Simulation summary

We ran MACE-MPA-0 (machine-learned potential) on gallium aluminum nitride (Ga5AlN6) (P31m, no. 157) and found that its atomic volume is 12 Å3/atom.
When the (100) surface of tungsten molybdenum silicide (WMoSi4) (C2/m, no. 12) (3.9 Å thick film) is calculated with DFT (PBEsol), the work function φ is 4.5 eV.
When lead tin selenide (PbSnSe2) (R-3m, no. 166) is calculated with DFT (PBE), the lattice parameter a is 4.310 angstrom and the c-axis lattice parameter is 21.55 angstrom.
We ran r2SCAN+rVV10 on Sn2Si3Ge11 (Pm, no. 6) and found that its energy of mixing ΔE_mix (reference states: Sn5Ge11 and Si5Ge11, both in space group Pm) is 24.15 meV/atom.
We ran DFT (PBEsol) on SnGe3O8 (C2/m, no. 12) and found that its mass density is 6.374 g/cm3, its mean NN distance is 1.907 angstrom, its lattice parameter a is 8.975 angstrom, its b-axis length is 5.957 angstrom, its c-axis lattice parameter is 4.528 angstrom and its angle between the a and c axes of the conventional cell is 90.80 deg.
When Ti2MoSi6 (C222) is calculated with DFT (PBEsol), the E_f is -0.7 eV/atom.
When neutral antisite Ag on the Ni sublattice in NiAg2Al3 intermetallic (P4/mmm, no. 123) (24-atom supercell) is calculated with DFT (PBE), the average outward displacement of the defect's nearest neighbors is 0.114 angstrom and the largest host-atom relaxation distance is 0.114 angstrom.
When a neutral Sb vacancy defect in potassium gold antimonide (K3Au3Sb2) (R-3m, no. 166) (32-atom supercell) is calculated with DFT (PBEsol), the calculated widest gap in the density of states around EF is 0.837 eV and the calculated gap between the highest occupied and lowest unoccupied levels is 0.000 eV.
We ran DFT (PBEsol) on substitutional Mn on the Nb site in zirconium niobium carbide (ZrNbC2) (R-3m, no. 166) (substitution level 1/7) and found that its lattice parameter a is 3.200 angstrom, its c-axis lattice parameter is 15.70 angstrom, its doped-site bond distance d_avg, averaged over the 6 nearest neighbours is 2.189 angstrom and its atomic volume change ΔΩ/Ω0 is -1.232 %.
When vanadium aluminum carbide MAX phase (P6_3/mmc, no. 194) is calculated with DFT (PBEsol), the electronic DOS in a window of about ±0.4 eV centered on the Fermi energy is 0.537 states/eV per atom.
We ran HSE06 hybrid DFT on the (100) surface of gallium orthophosphate (GaPO4) (I-4, no. 82) (9.9 Å thick film) and found that its CBM depth below vacuum is 4.7 eV.
We ran optB88-vdW on substitutional In on the Hf site (next to 6 S) in Hf2S3Se (P3m1, no. 156) (substitution level 1/8) and found that its energy of substitution is 4.6 eV.
We ran DFT (PBE) on the (110) surface of Na3Pb2 intermetallic (C2/m, no. 12) (15.2 Å thick film) and found that its calculated Eg is 0.0 eV.
When F substituting for O in PbSiO3 (Pm-3m) (1 in 24) is calculated with r2SCAN meta-GGA, the calculated widest gap in the density of states around EF is 1.628 eV and the calculated gap between the highest occupied and lowest unoccupied levels is 0.000 eV.
When the (010) surface of In3AlGa2P3As3 (Cm) (18.3 Å film) is calculated with DFT (PBEsol), the mean NN distance is 2.445 angstrom, the extent of the slab's atomic coordinates along the surface normal is 17.27 angstrom and the separation of the closest pair of atoms is 2.351 angstrom.
When Zn substituting for Ga in YScGaN3 (P3m1) (1 in 4) is calculated with HSE06 hybrid DFT (remark: doubtful), the total magnetic moment per cell is 0.250 Bohr magnetons and the largest on-site spin moment is 0.031 Bohr magnetons.
We ran DFT (PBE) on tantalum tungsten chromium nitride (Ta3W2Cr3N4) (P4mm, no. 99) and found that its E_f is -0.6 eV/atom.
We ran DFT (PBEsol) on a neutral C vacancy defect in hafnium zirconium carbide (HfZrC2) (R-3m, no. 166) (28-atom supercell) and found that its average outward displacement of the defect's nearest neighbors is 0.081 angstrom and its largest host-atom relaxation distance is 0.084 angstrom.
When a 2D slab of hafnium zirconium titanium sulfide (HfZr2TiS8) is calculated with SCAN (remark: doubtful: it includes the strain energy of another functional's geometry), the enthalpy of mixing from the two-dimensional end members Hf3TiS8 and Zr3TiS8 of the same structure type is -0.025 meV/atom.
When substitutional P on the Se site (site 5 of 6) in magnesium cadmium zinc selenide (Mg3Cd2ZnSe6) (Cm, no. 8) (P doping level: 5.56%) is calculated with HSE03, the calculated widest gap in the density of states around EF is 1.633 eV, the calculated gap between the highest occupied and lowest unoccupied levels is 0.492 eV, the total magnetic moment per cell is 1 Bohr magnetons and the largest on-site spin moment is 0.277 Bohr magnetons.
We ran DFT (PBE) on a neutral Li interstitial in Li (Im-3m) (32-atom cell) and found that its electronic DOS in a window of about ±0.4 eV centered on the Fermi energy is 0.470 states/eV per atom.
We ran DFT (PBEsol) on the (010) surface of platinum palladium silicide (PtPdSi2) (P2_1/m, no. 11) (7.1 Å thick film) and found that its electronic DOS in a window of about ±0.2 eV centered on the Fermi energy is 0.361 states/eV per atom.
When neutral antisite Al on the Sc sublattice in indium scandium aluminum oxide (In2ScAlO4) (P-3m1, no. 164) (pure-element reservoirs, 32-atom supercell) is calculated with optB88-vdW (remark: doubtful: it includes the strain energy of another functional's geometry), the formation energy is 1.4 eV.
We ran rSCAN on a neutral Ni vacancy defect in RuNi2AgAl4 intermetallic (R-3m, no. 166) (32-atom supercell) and found that its electronic DOS in a window of about ±0.4 eV centered on the Fermi energy is 0.303 states/eV per atom.